[harmonic transition-state theory on rev-vdW-DF2] reaction Rh(acac)(CO)2* → Rh(CH3C(O)CHC(CH2)O)(CO)2* + H* on Rh(111) precovered with 6.4 CH3 per nm², 1.57 nm² cell, acac: acetylacetonate (remark: this method missed its lab check on clean surfaces' barriers; the barrier may be too high, as the path starts above the reactants' lowest state; may be too fast, as any rise to the separated fragments isn't counted): log10 of the forward rate constant in s⁻¹ (200 °C) = -0.3, log10 of the forward rate constant in s⁻¹ (300 °C) = 1.8, log10 of the forward rate constant in s⁻¹ (400 °C) = 3.3, log10 of the reaction probability per collision from the gas (300 °C, if the layer doesn't block it) = 0.0
[harmonic transition-state theory on r2SCAN+rVV10//rev-vdW-DF2] surface reaction Al(Me-amd)Cl(ads) → Al(Me-amd)(ads) + Cl(ads) on IrAl(110) with mixed Al/Ir termination, Me-amd: N,N'-dimethylacetamidinate (remark: the same calculation in rev-vdW-DF2 missed its lab check on barriers): log10 of the forward rate constant in s⁻¹ (200 °C) = 8.4, log10 of the forward rate constant in s⁻¹ (300 °C) = 9.6, log10 of the forward rate constant in s⁻¹ (400 °C) = 10.5, log10 of the backward rate constant in s⁻¹ (300 °C, per site at unit coverages) = 9.3
[harmonic transition-state theory on optB88-vdW//rev-vdW-DF2] CH2* dissociation to CH* + H* on C/Ir(111) with 3.9 C atoms/nm², 1.03 nm² cell (remark: the same calculation in rev-vdW-DF2 missed its lab check on clean surfaces' barriers; an adsorbed state may be short-lived; the search may have missed a lower arrangement of the layer): log10 of the forward rate constant in s⁻¹ (200 °C) = 12.4, log10 of the forward rate constant in s⁻¹ (300 °C) = 12.5, log10 of the forward rate constant in s⁻¹ (400 °C) = 12.6
[harmonic transition-state theory on optB88-vdW//rev-vdW-DF2] loss of one O atom from adsorbed RuO4 to the Ru(0001) surface, leaving RuO3* and O*, at a NH precoverage of 5.9 per nm², 1.02 nm² cell (remark: the same calculation in rev-vdW-DF2 missed its lab check on clean surfaces' barriers; an adsorbed state may be short-lived; may be too fast, as any rise to the separated fragments isn't counted): log10 of the forward rate constant in s⁻¹ (200 °C) = 12.4, log10 of the forward rate constant in s⁻¹ (300 °C) = 12.5, log10 of the forward rate constant in s⁻¹ (400 °C) = 12.5
[harmonic transition-state theory on rev-vdW-DF2] *PF3 → *PF2 + *F over Mo(110) (remark: this method missed its lab check on barriers): log10 of the forward rate constant in s⁻¹ (200 °C) = 10.2, log10 of the forward rate constant in s⁻¹ (300 °C) = 10.7, log10 of the forward rate constant in s⁻¹ (400 °C) = 11.0, log10 of the backward rate constant in s⁻¹ (300 °C, per site at unit coverages) = 1.2, log10 of the reaction probability per collision from the gas (300 °C) = 0.0
[harmonic transition-state theory on r2SCAN+rVV10//rev-vdW-DF2] decomposition of adsorbed SiFI2 to adsorbed SiFI and adsorbed I on the silicon-terminated (10-11) face of hexagonal MoSi2 (remark: the same calculation in rev-vdW-DF2 missed its lab check on barriers; an adsorbate has partly split; the surface itself rearranges): log10 of the forward rate constant in s⁻¹ (200 °C) = 11.2, log10 of the forward rate constant in s⁻¹ (300 °C) = 11.4, log10 of the forward rate constant in s⁻¹ (400 °C) = 11.6
[harmonic transition-state theory on optB88-vdW//rev-vdW-DF2] splitting of adsorbed CO into adsorbed carbon and adsorbed O on Si-terminated NiSi2(111) (remark: the same calculation in rev-vdW-DF2 missed its lab check on barriers): log10 of the forward rate constant in s⁻¹ (200 °C) = -3.0, log10 of the forward rate constant in s⁻¹ (300 °C) = -0.4, log10 of the forward rate constant in s⁻¹ (400 °C) = 1.4, log10 of the backward rate constant in s⁻¹ (300 °C, per site at unit coverages) = 4.3, log10 of the reaction probability per collision from the gas (300 °C) = -13.8
[harmonic transition-state theory on r2SCAN+rVV10//rev-vdW-DF2] the reaction SiHI3* → SiHI2* + I* on Si-terminated Mo3Si(110) (remark: the same calculation in rev-vdW-DF2 missed its lab check on barriers; it probably has a faster way to split): log10 of the forward rate constant in s⁻¹ (200 °C) = 9.2, log10 of the forward rate constant in s⁻¹ (300 °C) = 9.7, log10 of the forward rate constant in s⁻¹ (400 °C) = 10.1, log10 of the backward rate constant in s⁻¹ (300 °C, per site at unit coverages) = 5.6, log10 of the reaction probability per collision from the gas (300 °C) = 0.0